First-principles data

silicon carbide, C-vacancy-assisted migration of C-site B, 3C, charge state +1
functional: RPA+ on HSE06's orbitals
remark: this method missed its lab check
energy barrier for migration in three dimensions: 5.57 eV